Calculated properties

Task: estimate the DFT (LDA) result for Ba2GeS3 (C2/c).
Answer: computed smallest direct gap 1.942 eV

Q: What does DFT-r2SCAN give for CrFePt6 (P4/mmm) (+0.8% isotropic strain within the (110) plane)?
A: The volume is 14.9 Å³ per atom.

Q: What does r²SCAN+D3(BJ) give for Ti2Pt3S4Se6 (P3m1)?
A: The density of states within about 0.4 eV of the Fermi level is 0.265 states/eV per atom.

Task: estimate the SevenNet-0 (machine-learned potential) result for NdRh6Ge4 (P-6m2).
Answer: volume 16.1 Å³ per atom